Compound & Symmetry & System & Functional & Largest host-atom relaxation distance [angstrom] \\
\hline
Y5Ge3 & Fmmm & neutral H interstitial, 32-atom cell & r2SCAN & 0.027 \\
PdAg$_{2}$O$_{2}$ & No. 12 & neutral Ag-site vacancy (VAg), 35-atom supercell & r2SCAN & 0.191 \\
Sn$_{3}$PtSr$_{3}$ & No. 2 & neutral N interstitial (N$_{i}$), 28-atom supercell & r2SCAN & 0.231 \\
Nb$_{5}$B$_{2}$As & No. 69 & neutral H interstitial (H$_{i}$), 32-atom supercell & r2SCAN & 0.023 \\
SnZn$_{2}$Se$_{4}$ & No. 111 & neutral native Zn interstitial (Zn$_{i}$), 28-atom supercell & r2SCAN & 0.278 \\
lithium titanium pyrophosphate (LiTiP$_{2}$O$_{7}$) & No. 4 & neutral Ti-site vacancy (VTi), 44-atom supercell & r2SCAN & 2.611 \\
Al$_{5}$Ga$_{3}$As$_{8}$ & No. 8 & neutral native Ga interstitial (Ga$_{i}$), 64-atom supercell & r2SCAN & 0.159 \\
V$_{2}$Ti$_{4}$C$_{3}$N$_{3}$ & No. 156 & neutral native C interstitial (C$_{i}$), 48-atom supercell & r2SCAN & 0.644 \\
ZrSe$_{2}$Br$_{2}$ & No. 2 & neutral Se-site vacancy (VSe) (site 1 of 2), 30-atom supercell & r²SCAN+D3(BJ) & 1.132 \\
Y$_{3}$MgBa$_{3}$Se$_{8}$ & No. 166 & neutral native Se interstitial (Se$_{i}$), 30-atom supercell & r2SCAN & 2.475 \\
H$_{2}$CuSeO$_{5}$ & No. 2 & neutral O-site vacancy (VO) (site 5 of 5), 36-atom supercell & PBEsol & 0.310 \\
MgPb6S7 & P-1 & neutral Li interstitial, 28-atom cell & r2SCAN & 0.373 \\